Simulation summary

According to r2SCAN+rVV10, a surface Si atom (bonded to 3 O, and to Si of the adsorbate; 1.5 Å below the adsorbate-free surface's top heavy atom) beside reacted SiF2 (inserted into a surface Si-O bond) on amorphous SiO2 with 4.1 OH per nm² (coverage 0.69 per nm²) (remark: one small patch, and a learned potential made the glass; the surface is metastable, as it has a lower form; other products may be lower) has a shortest Si-O bond distance of 1.62 Å, a max. Si-O bond distance of 1.64 Å and a bond length from surface Si to adsorbate Si of 2.32 Å.